Computed values

CdMg3Te4 (P-43m, no. 215), Y on the Cd site (Y(Cd)), ordered structure, atoms exchanged with the bulk elements | HSE06 (remark: a hybrid suits this metal reservoir poorly; not checked against measurements) | defect formation energy at mid-gap: -1.60 eV | most stable charge state with the Fermi level at midgap: 1 e | formation energy E_f of the defect with charge +1 for a Fermi level at the top of the valence band: -2.97 eV